P at the (10-12)[1-210] symmetric tilt grain boundary in hcp Ru, substitutional at Ru site, 1.46 solute atoms/nm² by r2SCAN meta-GGA => min. P-Ru interatomic distance, d_min 2.47 Å, Q_Bader of solute P -0.32 e, expansion normal to the boundary relative to the clean boundary -0.06 Å
O-terminated TiN(111) with 1 ML O on the sites of the next N layer and H on 1/3 of the O atoms, reaction O-H* + HfCpCl3 → O-HfCl3* + CpH (HfCpCl3 = trichloro(cyclopentadienyl)hafnium), 0.93 nm² supercell by r2SCAN+rVV10 => H–C separation at the saddle point for the bond that forms 1.47 Å, Hf–O separation at the saddle point for the bond that forms 3.69 Å, O–H separation at the saddle point for the bond that breaks 1.19 Å, lower bound on the imaginary frequency of the transition state 1027 cm⁻¹
amorphous HfO2 film surface with an areal OH density of 6.7/nm², reaction C4H10O3P* + H* → BuPO3H2 at a full inhibitor layer of butylphosphonic acid (bound by BuPO3H2 + OH* → PC4H10O3* + H2O; 3.3 per nm²), 1.19 nm² supercell by ωB97M-V//r2SCAN+rVV10 (remark: r2SCAN+rVV10 missed its lab check on layers' densities and losses; an unconfirmed saddle; one patch of a glass that a learned potential made; other bonds change too) => activation energy (E_act) 0.87 eV
gas-phase dissociative ionization e⁻ + SiH2(OtBu) → SiH2 + OtBu⁺ (rearranged) + 2 e⁻ by B2GP-PLYP-D3(BJ)//ωB97X-D3(BJ) (remark: not checked against measurements) => Eth (thermochemical, 0 K) 9.70 eV